Simulation summary

the Mo vacancy on bcc Mo(310), in a larger cell of 156 sites, ideal cut
functional: PBEsol
remark: not checked against measurements
formation energy (against the bulk): 0.28 eV

Sb-doped Ge (Fd-3m, 3.4×10²⁰ cm⁻³, 0.781 at.% substitutional Sb), periodic array of neutral dopants, at the undoped r2SCAN lattice, no spin-orbit coupling, conduction band edge taken at L
functional: TASK on r²SCAN geometries
remark: not checked against measurements; the sampled k-points may miss some valleys
Fermi level above the conduction band edge (undoped host with as many electrons in jellium): 0.276 eV

gas-phase silyl group transfer between SiH2Cl2 and Si2H6 producing SiH3SiH2Cl and SiH3Cl
functional: CCSD(T)//ωB97X-D3(BJ)
remark: not checked against measurements
reaction enthalpy at 298 K: 8.9 kJ/mol

bare amorphous HfO2, tetrakis(dimethylamido)hafnium adsorbed, 1.19 nm² cell
functional: r²SCAN+rVV10
remark: one patch of a glass that a learned potential made; the adsorbed molecule has a nearly broken bond
molecular adsorption energy (negative if bound): -3.91 eV

CH3C(CH2)CH2 adsorbed on Ru(10-11)
functional: RPBE//rev-vdW-DF2
remark: the same calculation in rev-vdW-DF2 missed its lab check
formation energy (against CH4(g) and H2(g)): 3.47 eV

unsupported (100) nanosheet comprising 8 cationic layers of antipolar Pbca-Hf0.5Zr0.5O2, indexed on a 10.0 × 5.2 × 5.1 Å cell, Hf and Zr in alternate planes, bare
functional: r²SCAN+rVV10
remark: not checked against measurements
mean cation Bader charge in cation layer 1 (counted from the surface, mean of both faces): 2.58 e
mean cation Bader charge in cation layer 2 (counted from the surface, mean of both faces): 2.66 e
mean cation Bader charge in cation layer 3 (counted from the surface, mean of both faces): 2.67 e
mean cation Bader charge in cation layer 4 (counted from the surface, mean of both faces): 2.67 e

wurtzite beryllia, oxygen vacancies, charge +2, no free-carrier scattering, 1e20 defects/cm³
functional: r²SCAN + T-matrix and Boltzmann transport
remark: this method missed its lab check on dopants that give free carriers; the defect's scattering is probably a little low; a lower structure may have been missed; this charge state may not be the stable one
mean phonon-defect scattering rate (3 THz): 1.8 ns⁻¹
mean phonon-defect scattering rate (4 THz): 5.9 ns⁻¹
mean phonon-defect scattering rate (6 THz): 33 ns⁻¹
mean phonon-defect scattering rate (8 THz): 150 ns⁻¹
mean phonon-defect scattering rate (12 THz): 150 ns⁻¹
mean phonon-defect scattering rate (16 THz): 180 ns⁻¹

CF3/Pt(111) adsorption system
functional: rev-vdW-DF2
remark: this method missed its lab check
formation energy (against HF(g), CH4(g) and H2(g)): 2.01 eV

bare (111)-oriented silver surface, ordered monolayer of the thiol C4H10S (R-SH → RS* + ½ H2, R = butyl), 4.63 molecules per nm², 1 per cell
functional: BEEF-vdW on rev-vdW-DF2 geometries
remark: not checked against measurements
work function of the uncoated surface: 4.64 eV

SiH2Cl on tetragonal WSi2(112) with Si termination
functional: rev-vdW-DF2
remark: this method missed its lab check
formation energy (against SiH4(g), HCl(g) and H2(g)): -1.70 eV

Cu(C2H5) adsorbed on Cu(111)
functional: rev-vdW-DF2
remark: this method missed its lab check
formation energy (against Cu(s), CH4(g) and H2(g)): 2.10 eV

TaF5 + HCOOH → Ta(HCOO)F4 + HF TS (protolysis, gas phase), singlet path
functional: ωB97X-D3(BJ)
Ta-F distance (breaking bond): 2.30 Å
Ta-F Mayer bond order (breaking bond): 0.31
H-O distance (breaking bond): 1.56 Å
H-O Mayer bond order (breaking bond): 0.09
Ta-O distance (forming bond): 2.13 Å
Ta-O Mayer bond order (forming bond): 0.84

ideal flat Si-terminated PtSi(100) surface in the MnP-type phase, free of adsorbates, cut with its top layer 0.96 Å above the next (Pt) layer, primitive surface cell
functional: r²SCAN + Boltzmann transport
remark: this method missed its lab check on pure metals
diffuseness 1 - p of electron scattering (share of drift momentum lost, 0 if specular): 0.241
added resistivity times thickness per surface of a thick film (averaged over current directions): 7.49 μΩ cm nm
added resistivity times thickness per surface of a thick film (current along [010]): 13.21 μΩ cm nm
added resistivity times thickness per surface of a thick film (current along [001]): 1.86 μΩ cm nm
diffuseness 1 - p of electron scattering (share of drift momentum lost, 0 if specular) (before relaxation): 0.320
added resistivity times thickness per surface of a thick film (if it were fully diffuse): 31.04 μΩ cm nm

homogeneous gas-phase protolytic reaction between WF6 and CH3OH producing W(CH3O)F5 and HF
functional: transition-state theory with Eckart tunneling on PBE0-D3(BJ)//ωB97X-D3(BJ)
remark: the same calculation in ωB97M-V missed its lab check on rates
log10 of the rate constant in cm³ molecule⁻¹ s⁻¹ (100 °C, high-pressure limit): -21.6
log10 of the rate constant in cm³ molecule⁻¹ s⁻¹ (200 °C, high-pressure limit): -20.0
log10 of the rate constant in cm³ molecule⁻¹ s⁻¹ (300 °C, high-pressure limit): -18.9
log10 of the rate constant in cm³ molecule⁻¹ s⁻¹ (400 °C, high-pressure limit): -18.1

O vacancy in an a-HfO2 stack contacted on both sides by TiN(001) electrodes, 2.2 Å from the electrode's outer plane at interface 2, at a site bonded to 3 Hf + 1 Ti, 8.6×10¹³ per cm²
functional: HSE06
remark: one site in one model; the defect moves or rebonds away from this site; not checked against measurements
formation energy at the electrode's Fermi level (against O2 molecules): 5.06 eV
scavenging energy to move this site's O into the electrode (negative if favourable) (between the electrode's inner atoms): 6.72 eV
scavenging energy to move this site's O into the electrode (negative if favourable) (in a vacancy of N that the electrode already has): 1.04 eV
energy to move this site's O to the nearer interface (negative if favourable): 0.59 eV

low quartz (silicon dioxide), Ga dopant on a Si site, charge +1, spin 1, about C1 symmetry, nucleus: Si with 4 O at 1.58 to 1.69 Å, 1.69 Å from the atom with the most spin, the lower in isotropic coupling's size of 2 such
functional: HSE06
remark: HSE06, which gave the structure, may spread the hole too far
net spin on the atom (in its Voronoi cell): -0.016 electrons
net s spin on the atom (in its PAW sphere): -0.004 electrons
net p spin on the atom (in its PAW sphere): -0.010 electrons
net d spin on the atom (in its PAW sphere): -0.006 electrons

β-Si3N4(0001) surface with 6.0 NH2 and 6.0 NH groups per nm², surface N atom (bonded to H and Si, and to Si of the adsorbate; donating an H bond to N; level with the adsorbate-free surface's top heavy atom) beside the adsorbed product of the step N-H* + SiH2Cl2 → N-SiH2Cl* + HCl, coverage 0.67 per nm²
functional: HSE06 ΔSCF on r²SCAN+rVV10 geometries
remark: its lab check passed, but had no case like this; the product may have lower forms
core-level N 1s binding energy (from the vacuum level of the adsorbate-free surface, calibrated to one measured line): 401.67 eV
core-level N 1s binding-energy shift (relative to the substrate's own line): 1.23 eV

amorphous ternary oxide containing indium and zinc in a mole ratio of 1 to 3, O atom (bonded to 4 Zn; 3.21 Å from the defect) at an O vacancy holding one H (charge +1; as H on metal; the missing O was bonded to 2 In and 2 Zn; nearest metals In at 2.1 Å, Zn at 2.2 Å, In at 2.5 Å, Zn at 2.7 Å and Zn at 2.7 Å)
functional: r²SCAN
remark: such values missed their lab check; a learned potential made the glass
quadrupole coupling C_Q of ¹⁷O: 4.62 MHz
field-gradient asymmetry η: 0.08

clean (10-10) surface of AlN, recoil ejection of N from the surface, kick along the outward normal to the N atom, which has 4 N-Al bonds to the surface and lies 0.84 Å below the highest atom, 0.93 nm² cell at 0 K, one trajectory after a recoil of 12.51 eV
functional: r²SCAN molecular dynamics
kinetic energy of the N along the normal (at 43.17 fs): 1.25 eV
kinetic energy of the N along the normal (at 56.76 fs): 0.80 eV
kinetic energy of the N along the normal (at 72.92 fs): 0.51 eV

gaseous As(OMe), name: methoxoarsenic
functional: B2GP-PLYP-D3(BJ)//ωB97X-D3(BJ)
remark: not checked against measurements
vertical ionization energy: 8.17 eV
adiabatic ionization energy: 7.93 eV
vertical electron affinity: 0.67 eV
adiabatic electron affinity: 0.80 eV
anion vertical detachment energy: 0.86 eV

the gas-phase reaction Sb(OMe)3 → SbH(OMe)2 + HCHO
functional: ωB97M-V//PBE0-D3(BJ)
remark: not checked against measurements
reaction enthalpy at 298 K: 140.8 kJ/mol
Gibbs energy of reaction at 298 K and 1 bar: 97 kJ/mol
Gibbs energy of reaction at 500 K and 1 bar: 65 kJ/mol
Gibbs energy of reaction at 700 K and 1 bar: 34 kJ/mol

the reaction RhH(PF3)2* → Rh(PF3)2* + H* on Rh(111)
functional: rev-vdW-DF2
remark: this method puts whole depositions too far uphill; a bond is so stretched that an adsorbate may be little more than its pieces; a ligand is bound by another atom than usual
reaction energy (each species adsorbed separately): 0.05 eV

Si(100)-2×1:H, with a single H on every dimer atom, tricarbonyl(trimethylenemethane)ruthenium adsorbed, 1.18 nm² cell, gas at 10 Pa
functional: transition-state theory on HSE06-D3(BJ)//r²SCAN+rVV10
remark: not checked against measurements
log10 of the equilibrium fractional coverage by the intact molecule, ignoring reactions (250 °C): -9.1

InGaZnO4 (amorphous), O atom (bonded to 2 Ga and 2 Zn at 1.88 to 2.08 Å), defect-free, quenched sample 4
functional: HSE06 on r²SCAN geometries
remark: such values missed their lab check; a learned potential made the glass
quadrupole coupling C_Q of ¹⁷O: 2.43 MHz

Ni(iPr-amd)2 adsorbed on Al/Ni-terminated NiAl(110) precovered with 8.5 H per nm², 1.64 nm² cell, iPr-amd: N,N'-diisopropylacetamidinate
functional: r²SCAN+rVV10//rev-vdW-DF2
remark: the same calculation in rev-vdW-DF2 missed its lab check on clean surfaces; it binds differently on the clean surface
change in adsorption energy from the clean surface (positive if weaker): 1.10 eV

the aqueous cleavage of the Si-O bond of Si(CH3)3-OSiH3 (a cluster model of a low-k organosilicate) by water (helped by H2PO4⁻), 3 further explicit waters, etchant at 1 mol/L, direct path with no adduct
functional: ωB97M-V/SMD//B3LYP-D4
remark: this method missed its lab check; the change with temperature is unreliable
Gibbs energy barrier at 80 °C (largest rise from the reactants or any minimum reached first): 137.9 kJ/mol
log10 of the Eyring rate per bond in s⁻¹ (80 °C, 1 mol/L of etchant): -7.5
Gibbs energy barrier at 160 °C (largest rise from the reactants or any minimum reached first): 151.6 kJ/mol
log10 of the Eyring rate per bond in s⁻¹ (160 °C, 1 mol/L of etchant): -5.3

single gas-phase pair of neutral Li and Nb atoms, lowest electronic state found, the interaction energy over the bare nuclei's repulsion
functional: scalar-relativistic r²SCAN
remark: not checked against measurements
screening function (0.8 Å apart): 0.0307
screening function (0.9 Å apart): 0.0223
screening function (1 Å apart): 0.0161
screening function (1.1 Å apart): 0.0115
screening function (1.2 Å apart): 0.00836
screening function (1.3 Å apart): 0.00618

a-In–Ga–Zn–O with cation ratio In:Ga:Zn = 5:1:6, Zn atom (bonded to 5 O; 2.79 Å from the defect) at interstitial H (charge +1; as a hydroxyl; nearest metals Zn at 2.6 Å, Zn at 2.6 Å, In at 2.6 Å, Zn at 2.8 Å and Zn at 2.8 Å)
functional: LAK on r²SCAN geometries
remark: such values missed their lab check; a learned potential made the glass; includes a lasting rearrangement of the glass
quadrupole coupling C_Q of ⁶⁷Zn: -17.8 MHz

amorphous In-Zn oxide (In:Zn = 1:1), Zn atom (neighbours O at 1.92, 1.97, 2.00 and 2.12 Å; H at 1.76 Å; nearest metal Zn at 2.88 Å; 1.76 Å from the defect) at interstitial H (charge 0; as H on metal; nearest metals Zn at 1.8 Å, Zn at 1.8 Å, In at 3.6 Å, In at 3.6 Å and Zn at 3.6 Å)
functional: LAK on r²SCAN geometries
remark: a learned potential made the glass; this form is never the stable one in HSE06
net s spin on the atom (in its PAW sphere): -0.014 electrons
net p spin on the atom (in its PAW sphere): -0.002 electrons
net d spin on the atom (in its PAW sphere): 0.089 electrons

amorphous carbon-doped silicon oxide (SiCOH) with a methyl/Si molar ratio of one third (represented by Si30C10O55H30), one N2 molecule
functional: PBE0-D3(BJ) on r²SCAN+rVV10 geometries
remark: not checked against measurements; the glass is a bond-switching model; in some cells what the saddle joins is unconfirmed, or the top is approximate, as no saddle converged, or the barrier is only a lower bound for its path, or a structure isn't fully relaxed
barrier to diffusion (highest point of the easiest path through the glass, relative to the lowest site, median over 5 cells): 0.76 eV

Al(N(CH3)2)3* + TaCl5* → Al(N(CH3)2)3Cl* + TaCl4* on the Al-terminated Al3Ta(110) surface
functional: harmonic transition-state theory on rev-vdW-DF2
remark: this method missed its lab check on barriers; the program warned about an electronic state
log10 of the backward rate constant in s⁻¹ (300 °C, per site at unit coverages): -2.5

bixbyite indium sesquioxide in No. 206, N dopant on an O site, charge +3, 2 unpaired electrons, N relaxed off the site
functional: r²SCAN
distance from N to O (the nearest O among the neighbors of N and of its starting site): 1.28 Å
distance from N to In (the nearest In among the neighbors of N and of its starting site): 2.32 Å
distance from N to In (the 2nd nearest In among the neighbors of N and of its starting site): 2.56 Å
distance from N to In (the 3rd nearest In among the neighbors of N and of its starting site): 2.60 Å
distance from N to In (the 4th nearest In among the neighbors of N and of its starting site): 3.26 Å